Calculated properties

r2SCAN+rVV10 run on BaMgBi3 (Pbcm) finished: plasma frequency ωp = 3.86 eV, root-mean-square Fermi velocity = 7.01 ×10⁵ m/s, product of electrical resistivity ρ and carrier mean free path λ = 32.1 ×10⁻¹⁶ Ω m², ωp,min = 0.53 eV, Drude plasma energy (maximum over directions) = 4.97 eV, ρλ product along the best axis = 17.9 ×10⁻¹⁶ Ω m²
r2SCAN+U run on strontium lanthanum iron oxide (Sr3LaFe4O12) (No. 229) finished: plasma frequency ωp = 3.14 eV, root-mean-square Fermi velocity = 6.46 ×10⁵ m/s, product of electrical resistivity ρ and carrier mean free path λ = 33.7 ×10⁻¹⁶ Ω m², spin polarization of the current = 100 %
r2SCAN run on intermetallic CaMg4In5 (No. 123) finished: plasma frequency ωp = 7.22 eV, root-mean-square Fermi velocity = 11.4 ×10⁵ m/s, product of electrical resistivity ρ and carrier mean free path λ = 11.4 ×10⁻¹⁶ Ω m², ωp,min = 5.03 eV, Drude plasma energy (maximum over directions) = 8.09 eV, ρλ product along the best axis = 9.41 ×10⁻¹⁶ Ω m²
r2SCAN run on intermetallic Ba2Sr2Pt (No. 123) finished: plasma frequency ωp = 2.63 eV, root-mean-square Fermi velocity = 4.28 ×10⁵ m/s, product of electrical resistivity ρ and carrier mean free path λ = 32.2 ×10⁻¹⁶ Ω m², ωp,min = 2.56 eV, Drude plasma energy (maximum over directions) = 2.66 eV, ρλ product along the best axis = 31.0 ×10⁻¹⁶ Ω m²
r2SCAN+rVV10 run on intermetallic Sr2Pd4SnBi3 (No. 115) finished: plasma frequency ωp = 4.30 eV, root-mean-square Fermi velocity = 5.99 ×10⁵ m/s, product of electrical resistivity ρ and carrier mean free path λ = 16.7 ×10⁻¹⁶ Ω m², ωp,min = 2.92 eV, Drude plasma energy (maximum over directions) = 4.84 eV, ρλ product along the best axis = 13.5 ×10⁻¹⁶ Ω m²
r2SCAN run on intermetallic YPd3Al2 (No. 194) finished: plasma frequency ωp = 5.09 eV, root-mean-square Fermi velocity = 6.82 ×10⁵ m/s, product of electrical resistivity ρ and carrier mean free path λ = 13.6 ×10⁻¹⁶ Ω m², ωp,min = 4.11 eV, Drude plasma energy (maximum over directions) = 5.52 eV, ρλ product along the best axis = 12.0 ×10⁻¹⁶ Ω m²
r2SCAN+rVV10 run on PtSe3Te4Y8 (No. 166) finished: plasma frequency ωp = 2.21 eV, root-mean-square Fermi velocity = 3.70 ×10⁵ m/s, product of electrical resistivity ρ and carrier mean free path λ = 41.1 ×10⁻¹⁶ Ω m², ωp,min = 2.21 eV, Drude plasma energy (maximum over directions) = 2.22 eV, ρλ product along the best axis = 39.4 ×10⁻¹⁶ Ω m²
r2SCAN run on intermetallic AgAuZn5 (No. 123) finished: plasma frequency ωp = 8.37 eV, root-mean-square Fermi velocity = 12.5 ×10⁵ m/s, product of electrical resistivity ρ and carrier mean free path λ = 9.07 ×10⁻¹⁶ Ω m², ωp,min = 8.03 eV, Drude plasma energy (maximum over directions) = 8.53 eV, ρλ product along the best axis = 8.84 ×10⁻¹⁶ Ω m²
r2SCAN run on iron platinum arsenide (Fe3PtAs4) (No. 6) finished: plasma frequency ωp = 2.70 eV, root-mean-square Fermi velocity = 3.09 ×10⁵ m/s, product of electrical resistivity ρ and carrier mean free path λ = 23.5 ×10⁻¹⁶ Ω m², ωp,min = 2.21 eV, Drude plasma energy (maximum over directions) = 2.93 eV, ρλ product along the best axis = 20.0 ×10⁻¹⁶ Ω m²
r2SCAN run on Sc2Mg3Co2 (Cmmm) finished: plasma frequency ωp = 3.59 eV, root-mean-square Fermi velocity = 4.95 ×10⁵ m/s, product of electrical resistivity ρ and carrier mean free path λ = 22.3 ×10⁻¹⁶ Ω m², ωp,min = 0.96 eV, Drude plasma energy (maximum over directions) = 4.49 eV, ρλ product along the best axis = 15.4 ×10⁻¹⁶ Ω m²
r2SCAN run on intermetallic Hf2PtAu6 (No. 12) finished: plasma frequency ωp = 3.56 eV, root-mean-square Fermi velocity = 4.83 ×10⁵ m/s, product of electrical resistivity ρ and carrier mean free path λ = 21.0 ×10⁻¹⁶ Ω m², ωp,min = 2.89 eV, Drude plasma energy (maximum over directions) = 4.25 eV, ρλ product along the best axis = 15.9 ×10⁻¹⁶ Ω m²
r2SCAN run on Ce6NO5 (No. 12) finished: plasma frequency ωp = 3.30 eV, root-mean-square Fermi velocity = 3.89 ×10⁵ m/s, product of electrical resistivity ρ and carrier mean free path λ = 19.1 ×10⁻¹⁶ Ω m², ωp,min = 2.98 eV, Drude plasma energy (maximum over directions) = 3.78 eV, ρλ product along the best axis = 14.4 ×10⁻¹⁶ Ω m²